Relaxed structures from a DFT study of an As dangling bond (backed by one As, one Ga and one In) near the interface of Al2O3 on As-terminated In0.5Ga0.5As(001)

They can include metastable forms and reference structures, such as a clean host or a free molecule. Learned potentials proposed many of the starting structures, and made any amorphous part.

A reaction's end (Al58As56ClGa24H5In24O82), relaxed in r2SCAN:
250
Lattice="11.849 0 0 0 11.7451 0 -0.5169 -0.4714 31.2563" pbc="T T T"
As 7.896 2.334 0.051
As 4.209 4.582 0.15
As 0.708 6.127 0.235
As 10.505 4.625 0.315
As 1.968 1.599 0.362
H 5.269 5.651 0.432
As 8.141 7.449 0.392
As 3.554 9.507 0.598
In 0.941 8.612 1.026
In 11.706 2.582 1.478
In 5.747 2.679 1.536
As 9.982 8.692 1.539
In 5.751 8.358 1.6
Ga 2.576 5.405 1.78
Ga 2.727 11.547 1.777
Ga 8.845 5.536 1.88
Ga 8.977 10.821 2.538
As 10.031 1.192 3.122
As 4.185 1.268 3.164
As 7.246 4.153 3.167
As 4.042 6.986 3.157
As 1.333 10.049 3.235
As 1.296 3.971 3.284
As 9.874 7.171 3.449
As 6.988 9.862 3.445
Ga 8.624 2.695 4.621
Ga 2.781 8.581 4.627
Ga 2.779 2.652 4.698
In 5.634 5.568 4.689
In 11.744 5.688 4.673
In 11.572 11.487 4.724
In 5.626 11.624 4.81
Ga 8.456 8.508 4.939
As 10.008 4.226 6.062
As 1.381 1.189 6.157
As 7.34 1.264 6.188
As 4.09 4.107 6.203
As 1.432 7.153 6.165
As 4.059 10.05 6.186
As 9.963 10.023 6.207
As 7.134 7.014 6.3
In 11.617 2.742 7.551
Ga 2.734 5.627 7.619
Ga 8.634 5.605 7.648
In 11.617 8.562 7.648
In 5.712 2.687 7.685
In 5.631 8.613 7.718
Ga 2.7 11.48 7.673
Ga 8.669 11.532 7.662
As 4.098 1.203 9.124
As 10.047 1.272 9.065
As 1.353 4.184 9.072
As 7.288 4.18 9.145
As 4.054 7.083 9.118
As 9.995 7.097 9.103
As 1.348 10.031 9.142
As 7.29 10.085 9.119
Ga 2.736 2.725 10.536
Ga 8.69 2.717 10.549
In 11.584 5.615 10.571
In 5.663 5.658 10.605
Ga 2.709 8.533 10.59
Ga 8.652 8.614 10.578
In 5.718 11.528 10.639
In 11.62 11.557 10.571
As 1.355 1.314 12.011
As 7.332 1.324 12.044
As 1.313 7.082 12.038
As 7.264 7.15 12.03
As 4.136 9.969 12.018
As 10.034 10.097 12.042
As 10.037 4.12 12.069
As 4.083 4.156 12.066
Ga 2.763 11.524 13.325
Ga 8.625 5.636 13.416
Ga 8.732 -0.092 13.499
Ga 2.642 5.589 13.501
In 11.618 8.601 13.518
In -0.192 2.72 13.627
In 5.764 2.776 13.573
In 5.717 8.572 13.627
As 4.112 1.185 14.806
As 1.384 10.195 14.826
As 3.973 7.036 14.947
As 9.93 7.083 14.869
As 7.381 10.216 14.903
As 7.289 4.357 15.068
As 10.099 1.271 15.16
As 1.365 4.179 15.16
Ga 8.749 8.721 16.318
Ga 2.819 8.803 16.263
Ga 2.759 2.453 16.436
In 5.605 11.495 16.394
Ga 8.679 2.873 16.475
In 11.502 5.739 16.47
In 5.502 5.667 16.599
In -0.116 11.457 16.646
As 0.726 7.922 17.499
As 6.545 7.941 17.503
H 8.411 0.276 17.746
As 2.102 0.52 17.81
As 7.309 1.317 17.789
As 4.539 3.462 17.779
As 10.607 9.402 17.931
As 4.613 9.552 17.853
As 9.967 4.487 18.225
H 1.046 7.622 18.95
Al 3 4.005 19.439
O 9.645 -0.239 19.727
O 1.4 4.718 19.735
O 6.864 5.938 19.812
Al -0.166 3.786 19.858
Al 8.621 5.739 19.919
Al 6.908 7.889 19.896
O 0.016 2 19.964
Al 1.584 1.093 20.091
O 6.947 9.671 20.146
Al 7.509 1.77 20.213
O 4.582 0.412 20.275
O 8.768 7.513 20.37
Al 10.44 1.051 20.499
O 9.183 2.345 20.509
O 3.82 5.225 20.534
Al 8.362 10.694 20.509
O 2.754 2.539 20.632
Al 4.537 2.037 20.695
O 6.153 2.844 20.683
Al 5.675 10.891 20.654
Al 5.471 5.803 20.876
O 7.181 0.199 20.986
Al 2.119 5.904 21.031
O 5.451 7.572 21.088
O 1.142 -0.073 21.295
O 2.618 7.581 21.393
O 8.762 4.974 21.531
O 11.162 3.939 21.571
O 0.384 6.438 21.622
Al 9.844 8.271 21.632
O -0.319 8.942 21.835
O 9.113 9.88 21.883
Al 9.381 3.357 21.993
Al 4.123 8.394 21.991
O 4.771 10.097 22.018
O 10.522 0.718 22.269
O 4.445 2.72 22.442
Al 6.219 3.36 22.444
O 6.275 5.174 22.383
Al 1.065 7.909 22.401
Al 0.629 10.456 22.383
O 2.012 4.817 22.477
O 7.838 2.576 22.619
Al 2.729 3.238 22.691
Al 0.214 5.023 22.652
Al 7.976 5.9 22.85
O 9.242 7.207 22.962
O 1.938 9.458 23.006
O 1.244 2.47 23.238
Al 11.444 1.825 23.311
Al 9.728 10.8 23.264
O 10.158 3.008 23.637
Al 4.84 11.039 23.583
O 5.936 0.824 23.693
O 4.071 7.793 23.686
O 11.402 10.72 23.859
Al 7.543 1.487 23.984
O 8.505 0.012 24.064
O 3.58 0.571 24.068
O 1.15 7.418 24.131
O 6.141 3.262 24.284
O 8.384 4.875 24.291
O -0.4 5.232 24.332
O 7.069 6.952 24.322
Al 4.67 2.017 24.373
O 6.165 10.089 24.41
O 3.222 3.338 24.541
O 9.038 9.419 24.536
Al 8.819 7.692 24.638
Al 2.559 8.661 24.556
Al 5.333 7.238 24.763
O 3.788 10.021 24.835
Al 9.987 4.294 24.864
O 0.033 1.387 24.964
Al 6.672 4.845 24.964
Al 1.548 2.416 25.148
Al 7.747 10.454 25.056
O 5.017 5.542 25.161
Al -0.121 -0.275 25.445
Al 0.715 6.23 25.403
Al 3.047 -0.233 25.625
Al 3.53 4.69 25.71
O 7.951 1.746 25.754
O 2.408 5.978 25.915
O 1.408 10.774 25.9
O 9.684 7.03 25.953
Al 5.335 9.892 26.019
O 2.503 1.36 26.224
O 4.985 2.04 26.178
O 1.016 3.708 26.178
O 5.295 8.125 26.289
O 2.233 8.48 26.311
O 9.886 3.487 26.414
O 10.403 0.11 26.561
Al 9.563 1.696 26.613
Al 6.594 2.536 26.589
O 6.846 4.31 26.617
O 7.115 10.163 26.672
O 4.428 11.191 26.844
O 0.286 6.74 27.128
O 3.569 3.937 27.339
O 11.213 9.369 27.272
Al 1.183 9.63 27.342
Al 3.562 2.142 27.429
Al 10.341 7.815 27.387
Al 2.227 7.054 27.462
Al 1.151 3.683 27.91
Al 5.26 7.678 28.024
Al 6.806 4.976 28.241
O 3.893 6.595 28.213
O 8.675 8.481 28.222
Al 10.711 10.879 28.194
O 6.935 2.257 28.259
Al 9.724 3.783 28.259
O 0.613 11.252 28.347
O 9.41 2.028 28.371
O 6.689 6.729 28.425
Al 7.74 10.044 28.386
O 1.926 2.205 28.531
Al 4.811 -0.276 28.569
O -0.451 4.186 28.559
O 1.801 5.302 28.619
O 9.02 11.274 28.606
O 8.498 4.995 28.696
O 1.891 8.544 28.661
O 4.509 1.53 28.823
O 4.83 9.202 28.781
O 6.552 -0.34 28.865
Al 3.668 4.936 28.887
Al 0.016 5.88 28.935
O 10.337 6.81 28.895
Al 7.966 0.966 29.059
O 5.441 4.299 29.109
Al 8.5 6.889 29.116
O 3.124 11.146 29.195
Al 1.694 0.558 29.293
Al 3.198 9.383 29.524
Al 5.756 2.572 29.589
O 7.718 9.747 30.367
Cl 10.856 9.9 30.438
H 8.675 9.758 30.604
H 7.327 10.562 30.731

A reaction's end (Al58As56ClGa24H5In24O82), relaxed in r2SCAN:
250
Lattice="11.849 0 0 0 11.7451 0 -0.5169 -0.4714 31.2563" pbc="T T T"
As 1.062 0.881 0.185
As 4.101 4.638 0.184
As 7.885 1.937 0.253
As 7.822 7.42 0.316
As 10.536 4.713 0.385
H 5.184 5.67 0.463
As 0.597 6.328 0.485
As 3.39 9.323 0.58
As 9.141 9.421 0.659
In 11.712 2.69 1.587
In 5.661 2.836 1.65
In 5.604 8.567 1.632
Ga 2.614 11.431 1.583
In 11.635 8.482 1.78
Ga 2.541 5.561 1.902
Ga 8.874 5.754 1.877
Ga 8.354 11.579 1.906
As 4.024 1.257 3.032
As 9.983 1.28 3.112
As 7.277 4.289 3.149
As 4.027 7.071 3.221
As 1.272 10.077 3.228
As 1.296 4.046 3.341
As 7.025 10.057 3.326
As 9.971 7.273 3.432
Ga 8.596 2.734 4.596
Ga 2.75 2.658 4.696
In 5.622 5.636 4.709
In 11.6 5.658 4.745
Ga 2.663 8.579 4.662
In 11.497 11.531 4.672
In 5.502 11.632 4.724
Ga 8.516 8.691 4.803
As 1.326 1.216 6.132
As 7.238 1.29 6.113
As 9.932 4.193 6.129
As 4.075 4.132 6.183
As 1.343 7.137 6.181
As 7.183 7.148 6.185
As 3.979 10.077 6.163
As 9.945 10.105 6.212
In 11.591 2.74 7.576
Ga 2.704 5.644 7.606
Ga 8.585 5.683 7.614
In 11.571 8.603 7.646
Ga 8.59 11.59 7.621
In 5.683 2.714 7.672
In 5.615 8.649 7.651
Ga 2.649 11.52 7.655
As 4.06 1.236 9.106
As 9.988 1.287 9.057
As 1.326 4.209 9.068
As 7.25 4.235 9.113
As 4.041 7.118 9.073
As 9.953 7.136 9.096
As 1.312 10.068 9.131
As 7.246 10.121 9.091
Ga 2.708 2.75 10.531
Ga 8.657 2.767 10.522
In 5.626 5.692 10.586
In 11.554 5.651 10.552
Ga 2.691 8.563 10.556
Ga 8.609 8.651 10.562
In 5.681 11.56 10.618
In 11.573 11.579 10.562
As 1.323 1.335 11.996
As 7.305 1.357 12.017
As 10.013 4.15 12.05
As 1.296 7.112 12.011
As 7.233 7.176 12.017
As 4.11 9.993 11.996
As 10.001 10.115 12.037
As 4.058 4.184 12.055
Ga 2.736 -0.201 13.306
Ga 8.604 5.662 13.4
Ga 8.702 -0.062 13.48
Ga 2.618 5.62 13.484
In 11.6 8.62 13.503
In -0.215 2.749 13.61
In 5.746 2.802 13.558
In 5.69 8.6 13.61
As 4.096 1.202 14.784
As 1.369 10.21 14.814
As 3.952 7.064 14.934
As 9.915 7.099 14.858
As 7.357 10.239 14.888
As 10.081 1.293 15.141
As 1.346 4.205 15.143
As 7.278 4.376 15.055
Ga 8.73 8.741 16.297
Ga 2.806 8.825 16.262
In 5.581 -0.234 16.384
Ga 2.753 2.481 16.41
Ga 8.666 2.887 16.464
In 11.487 5.76 16.466
In 5.486 5.687 16.575
In -0.131 11.479 16.627
As 0.706 7.946 17.493
As 6.541 7.947 17.497
H 8.408 0.278 17.728
As 4.553 3.473 17.737
As 2.096 0.541 17.776
As 7.305 1.321 17.778
As 10.586 9.426 17.91
As 4.614 9.56 17.854
As 9.981 4.489 18.235
H 1.017 7.641 18.945
Al 3.03 3.97 19.426
O 9.667 -0.218 19.735
O 1.433 4.692 19.732
O 6.9 5.916 19.804
Al -0.145 3.785 19.854
Al 6.943 7.872 19.884
O 0.029 2.002 19.955
Al 8.652 5.723 19.95
Al 1.594 1.089 20.064
O 6.985 9.654 20.139
Al 7.516 1.758 20.199
O 4.599 0.379 20.292
O 8.796 7.503 20.376
Al 10.45 1.076 20.507
O 9.178 2.358 20.519
O 3.854 5.19 20.526
Al 8.394 10.686 20.5
O 2.781 2.509 20.61
Al 4.541 1.995 20.736
O 6.152 2.812 20.7
Al 5.708 10.867 20.651
Al 5.503 5.778 20.861
O 7.205 0.185 20.981
Al 2.166 5.872 21.017
O 5.49 7.549 21.067
O 1.148 -0.077 21.265
O 2.674 7.552 21.368
O 11.182 3.912 21.581
O 8.77 4.974 21.577
O 0.429 6.419 21.586
Al 9.879 8.261 21.634
O -0.272 8.923 21.807
O 9.158 9.882 21.878
Al 9.384 3.352 22.017
Al 4.176 8.367 21.979
O 4.826 10.069 22.026
O 10.526 0.771 22.285
Al 1.122 7.896 22.347
Al 0.677 10.437 22.348
O 6.274 5.156 22.385
O 4.449 2.697 22.468
Al 6.229 3.346 22.452
O 2.039 4.8 22.481
Al 0.238 5.02 22.629
O 7.852 2.572 22.654
Al 2.755 3.235 22.747
Al 7.958 5.916 22.888
O 9.309 7.182 22.961
O 1.997 9.447 22.965
Al 9.762 10.834 23.239
Al 11.451 1.869 23.335
O 1.276 2.457 23.288
Al 4.888 11.015 23.589
O 5.956 0.8 23.705
O 10.161 3.048 23.678
O 4.132 7.756 23.675
O 11.445 10.727 23.804
Al 7.547 1.481 24.015
O 8.543 0.022 24.081
O 3.609 0.553 24.091
O 1.248 7.388 24.062
O 7.116 7.06 24.231
O 6.143 3.208 24.294
O -0.352 5.225 24.313
Al 4.699 1.983 24.412
O 8.351 4.882 24.352
O 6.231 10.094 24.429
Al 2.629 8.638 24.512
O 9.118 9.423 24.539
O 3.26 3.321 24.598
Al 8.857 7.7 24.614
Al 5.407 7.214 24.753
O 3.848 9.998 24.817
Al 10.001 4.359 24.898
O 0.026 1.391 24.989
Al 6.697 4.698 25.061
Al 7.818 10.439 25.076
Al 1.567 2.387 25.194
O 5.109 5.517 25.223
Al 0.793 6.224 25.321
Al -0.086 -0.296 25.391
Al 3.093 -0.268 25.629
O 7.942 1.7 25.815
Al 3.602 4.661 25.768
O 1.444 10.744 25.834
O 2.448 5.919 25.922
O 9.673 6.918 25.908
Al 5.4 9.859 26.018
O 5.01 1.998 26.238
O 1.015 3.652 26.24
O 2.524 1.316 26.264
O 5.332 8.097 26.288
O 2.305 8.452 26.262
O 9.905 3.487 26.431
O 10.383 0.063 26.48
Al 9.595 1.683 26.58
O 6.844 4.176 26.716
O 7.2 10.101 26.691
Al 6.611 2.406 26.754
O 0.306 6.787 26.947
O 4.472 11.138 26.851
O 11.246 9.32 27.162
Al 10.506 7.671 27.269
Al 1.225 9.588 27.261
O 3.587 3.903 27.409
Al 2.196 7.03 27.437
Al 3.568 2.089 27.486
Al 1.15 3.656 27.958
Al 5.247 7.652 28.022
Al 10.744 10.847 28.025
O 3.885 6.553 28.226
O 8.778 8.375 28.166
Al 9.744 3.73 28.271
Al 6.8 4.904 28.315
O 0.616 11.229 28.251
O 9.43 1.965 28.35
O 6.975 2.187 28.442
O 6.681 6.666 28.379
Al 7.856 9.933 28.408
Al 4.837 -0.431 28.595
O 1.947 2.179 28.598
O 1.892 8.51 28.596
O -0.446 4.116 28.672
O 8.531 4.976 28.697
O 1.75 5.293 28.688
O 9.136 11.177 28.665
O 4.806 9.195 28.774
O 6.623 -0.427 28.862
O 4.526 1.417 28.85
Al 3.668 4.915 28.947
O 10.473 6.799 28.928
Al 8.037 0.844 29.114
Al 8.504 6.841 29.053
O 5.468 4.195 29.227
O 3.098 11.1 29.207
Al 1.664 0.51 29.298
Al 0.034 5.722 29.305
Al 3.156 9.33 29.554
Al 5.709 2.429 29.696
H 10.863 8.172 29.717
Cl 11.244 9.379 30.205
O 7.731 9.572 30.283
H 7.15 10.285 30.595

A reaction's end (Al58As56ClGa24H5In24O82), relaxed in r2SCAN:
250
Lattice="11.849 0 0 0 11.7451 0 -0.5169 -0.4714 31.2563" pbc="T T T"
H 4.818 11.141 0.062
As 1.03 0.878 0.242
As 7.969 2.163 0.211
As 4.109 4.71 0.2
As 8.132 7.743 0.232
As 10.656 4.856 0.4
H 5.209 5.748 0.388
As 0.648 6.543 0.492
As 3.45 9.364 0.632
As 9.569 9.729 0.756
In 0.009 2.832 1.576
In 5.781 8.66 1.561
Ga 2.621 11.492 1.633
Ga 8.54 0.18 1.736
In 5.707 2.966 1.669
Ga 2.603 5.729 1.888
Ga 9.001 5.929 1.857
In 11.652 8.558 2.036
As 4.145 1.294 3.025
As 10.14 1.442 3.127
As 7.384 4.415 3.116
As 7.353 10.157 3.121
As 4.184 7.177 3.192
As 1.459 4.137 3.336
As 1.399 10.139 3.328
As 10.102 7.195 3.594
Ga 8.708 2.855 4.593
In 5.739 11.663 4.615
Ga 2.89 2.714 4.689
In 5.73 5.717 4.705
Ga 2.837 8.653 4.687
In 11.601 11.634 4.692
In 11.758 5.616 4.842
Ga 8.674 8.742 4.798
As 1.448 1.3 6.139
As 7.359 1.364 6.088
As 4.184 10.16 6.127
As 4.191 4.203 6.181
As 10.038 4.217 6.2
As 1.483 7.201 6.185
As 7.289 7.231 6.182
As 10.057 10.185 6.217
Ga 8.69 -0.087 7.623
In 11.698 2.763 7.63
Ga 2.814 5.702 7.618
Ga 8.687 5.756 7.621
In 11.687 8.662 7.637
Ga 2.799 11.587 7.619
In 5.786 2.765 7.659
In 5.729 8.704 7.672
As 4.164 1.299 9.108
As 10.079 1.321 9.092
As 1.426 4.27 9.081
As 7.345 4.289 9.109
As 4.146 7.173 9.086
As 10.058 7.206 9.096
As 1.441 10.131 9.101
As 7.348 10.186 9.101
Ga 2.794 2.8 10.538
Ga 8.737 2.817 10.534
In -0.171 -0.144 10.564
In 5.767 -0.135 10.625
In 5.716 5.73 10.594
In 11.635 5.701 10.558
Ga 2.781 8.615 10.554
Ga 8.705 8.709 10.569
As 1.399 1.382 11.998
As 7.38 1.407 12.03
As 1.373 7.167 12.011
As 7.318 7.226 12.015
As 4.189 10.044 12.001
As 4.134 4.233 12.064
As 10.086 4.205 12.058
As 10.09 10.159 12.051
Ga 2.8 -0.162 13.31
Ga 8.666 5.708 13.413
Ga 8.772 -0.022 13.489
Ga 2.68 5.664 13.486
In -0.181 8.647 13.519
In -0.159 2.784 13.613
In 5.803 2.837 13.57
In 5.761 8.636 13.609
As 4.144 1.241 14.792
As 1.43 10.249 14.819
As 4.012 7.107 14.932
As 9.975 7.137 14.879
As 7.422 10.273 14.894
As 1.394 4.246 15.144
As 7.324 4.419 15.061
As 10.131 1.336 15.153
Ga 8.788 8.779 16.32
Ga 2.855 8.854 16.267
In 5.63 -0.204 16.376
Ga 2.786 2.517 16.413
Ga 8.7 2.928 16.474
In 11.53 5.78 16.488
In -0.086 -0.238 16.625
In 5.52 5.717 16.584
As 0.762 7.969 17.5
As 6.586 7.972 17.506
H 8.421 0.326 17.738
As 2.124 0.577 17.788
As 7.315 1.365 17.77
As 4.559 3.513 17.755
As 10.648 9.457 17.933
As 4.665 9.595 17.856
As 9.979 4.506 18.233
H 1.092 7.683 18.952
Al 3 3.958 19.435
O 9.603 -0.242 19.729
O 1.398 4.67 19.736
Al -0.172 3.747 19.847
O 6.867 5.905 19.814
Al 6.912 7.854 19.904
O -0.007 1.96 19.957
Al 8.623 5.716 19.96
Al 1.568 1.057 20.083
Al 7.458 1.752 20.201
O 6.934 9.627 20.182
O 4.524 0.36 20.3
O 8.77 7.491 20.384
Al 10.398 1.048 20.494
O 9.131 2.334 20.511
Al 8.332 10.675 20.514
O 2.736 2.5 20.637
O 3.811 5.173 20.55
Al 5.629 10.835 20.638
O 6.086 2.804 20.699
Al 4.489 1.969 20.759
Al 5.465 5.758 20.869
O 7.129 0.174 20.958
Al 2.12 5.851 21.032
O 5.448 7.526 21.08
O 1.149 -0.118 21.288
O 2.632 7.526 21.409
O 11.128 3.885 21.562
O 8.728 4.962 21.585
O 0.38 6.407 21.582
Al 9.85 8.249 21.646
O -0.305 8.906 21.857
O 9.131 9.872 21.869
Al 9.331 3.329 22.001
Al 4.139 8.327 22.012
O 4.725 10.047 22.015
O 10.5 0.729 22.269
O 6.231 5.137 22.393
Al 1.08 7.859 22.398
Al 0.656 10.415 22.39
O 4.4 2.658 22.49
Al 6.169 3.336 22.453
O 1.964 4.757 22.481
O 7.786 2.554 22.628
Al 0.165 5.002 22.603
Al 2.696 3.197 22.746
Al 7.918 5.906 22.905
O 9.286 7.163 22.967
O 1.934 9.4 23.046
Al 9.739 10.838 23.223
O 1.225 2.403 23.31
Al 11.396 1.819 23.353
Al 4.784 10.975 23.59
O 5.888 0.748 23.737
O 10.094 2.994 23.652
O 4.106 7.733 23.717
O 11.415 10.75 23.837
O 8.47 0.025 23.994
Al 7.471 1.482 24.006
O 3.533 0.514 24.123
O 1.242 7.277 24.087
O 7.093 7.072 24.21
O 6.108 3.159 24.299
O 11.431 5.166 24.288
Al 4.63 1.941 24.422
O 8.307 4.854 24.361
O 6.121 9.999 24.364
O 9.054 9.442 24.504
O 3.216 3.309 24.598
Al 8.81 7.721 24.601
Al 2.585 8.568 24.57
Al 5.403 7.214 24.786
Al 9.95 4.288 24.879
O 3.768 9.977 24.872
Al 7.705 10.448 24.935
O -0.069 1.407 25.046
Al 6.677 4.635 25.089
Al 1.502 2.397 25.203
O 5.125 5.498 25.248
Al 0.84 6.02 25.302
Al -0.149 -0.295 25.446
Al 3.03 -0.292 25.701
O 7.892 1.66 25.803
Al 3.622 4.621 25.786
O 2.506 5.91 25.921
O 9.569 6.953 25.927
O 1.363 10.752 25.941
Al 5.317 9.878 26.021
O 4.933 1.978 26.243
O 0.971 3.735 26.199
O 2.445 1.32 26.263
O 5.331 8.106 26.324
O 2.236 8.443 26.323
O 9.857 3.442 26.421
O 10.3 -0.007 26.516
Al 9.534 1.63 26.596
O 7.107 10.269 26.565
O 6.81 4.099 26.735
Al 6.548 2.332 26.751
O 0.315 6.662 26.876
O 4.407 11.118 26.94
Al 10.624 7.519 27.182
O 11.162 9.22 27.2
Al 1.139 9.567 27.338
O 3.506 3.863 27.427
Al 2.145 6.98 27.449
Al 3.488 2.046 27.509
Al 1.079 3.666 27.949
Al 5.205 7.621 28.053
Al 10.592 10.719 28.073
O 3.825 6.529 28.24
Al 7.678 10.054 28.224
Al 9.674 3.715 28.258
Al 6.744 4.836 28.337
O 9.348 1.951 28.354
O 6.868 2.092 28.435
O 6.586 6.572 28.417
O 8.34 8.482 28.353
O 0.428 11.128 28.359
O 1.808 2.139 28.571
O 11.333 4.103 28.664
O 1.673 5.28 28.696
O 1.732 8.406 28.652
O 9.006 11.159 28.686
O 8.449 4.904 28.752
O 10.317 6.716 28.755
O 4.687 9.131 28.821
Al 4.72 11.252 28.792
O 4.403 1.392 28.893
O 6.569 11.249 28.93
Al 3.598 4.895 28.951
Al 8.433 6.868 29.029
O 2.875 10.999 29.099
Al 7.972 0.833 29.153
O 5.388 4.137 29.215
Al 1.52 0.464 29.293
Al -0.103 5.734 29.32
Al 3.016 9.251 29.543
Al 5.618 2.397 29.686
Cl 10.652 9.319 30.321
O 4.852 -0.44 30.788
H 5.773 11.241 31.086
